Calculated properties

| formula | symmetry | case | theory | remark | result | measured |
|---|---|---|---|---|---|---|
| SrCuIn2Ge | I4mm | - | DFT-HSE06 | - | heat of formation -0.38 eV atom⁻¹ | - |
| MgCdZnSeS2 | C2 | - | optB88-vdW | doubtful: it includes the strain energy of another functional's geometry | heat of formation -1.03 eV atom⁻¹ | - |
| hexagonal VB2 | - | +3% strain along the [0001] axis, no transverse cell relaxation | MACE-MPA-0 (machine-learned potential) | - | strain energy 10.81 meV/atom; stress along the uniaxial loading direction (positive for tension) 14.04 GPa | - |
| WAlS4 | Cmmm | - | DFT (LDA) | - | theoretical band-gap energy 0.00 eV | - |
| V3Mo2 | R-3m | - | DFT-PBEsol | - | C33 289.3 GPa; C44 99.78 GPa; direction-averaged Drude plasma frequency 5.842 eV; intraband plasma frequency ω_p (E ∥ c) 5.942 eV; ρ_0λ averaged over transport directions 7.412 10⁻¹⁶ Ω m²; product of resistivity and electron mean free path in the ab plane 7.155 10⁻¹⁶ Ω m² | - |
| Ge2As2O | Cmc21 | - | optB86b-vdW | - | volume per atom 21.0 Å³ per atom | - |
| SnV2O6 | C2/c | same cell size and shape as SnNb2O6 | DFT-r2SCAN | - | theoretical band-gap energy 1.07 eV | - |
| ScPtSn | P63mc | - | optPBE-vdW | - | heat of formation -0.93 eV atom⁻¹ | - |
| CoPdAgIn | Pmmm | same cell size and shape as PtPdAgIn | DFT-HSE06 | - | magnetic moment per atom 0.50 Bohr magnetons per atom | - |
| phi-AgIn2 | I4/mcm | -3% biaxial strain in the (001) plane, other dimensions held | DFT-PBEsol | - | DOS within ~0.2 eV of E_F 0.359 states/eV per atom; direction-averaged in-plane stress σ_ip (positive for tension) -5.737 GPa | - |
| θ-Al2O3 | C2/m | +2% biaxial strain in the (001) plane | DFT (LDA) | - | theoretical band-gap energy 4.52 eV | unstrained Al2O3 (θ, C2/m): band gap 7.4 eV |
| Cd2BiSbO6 | R-3 | - | DFT-HSE06 | without LO-TO splitting | maximum zone-center phonon frequency (no LO-TO splitting) 690 cm^-1 | - |
| Mg2ScZrAu2Cu2 | P-4m2 | - | DFT-PBEsol | - | B_0 108 GPa | - |
| SrPbSO6 | P312 | - | DFT-r2SCAN | - | density 5.803 g/cm3; mean NN distance 1.835 Å; a 5.180 Å; lattice parameter c 5.207 Å; avg. NN distance at the S site (6 neighbors) 1.690 Å | - |
| ZrAuZn2 | P4/mmm | - | DFT-PBEsol | - | volume per atom 16.9 Å³ per atom | - |
| V2Ta | P-3m1 | - | PBEsol+DMFT | - | maximum dynamically screened moment of a d shell in the paramagnetic state 0.411 μ_B; maximum short-time (τ = 0) d-shell moment 1.925 μ_B; quasi-particle mass in units of the bare band mass 1.321 | - |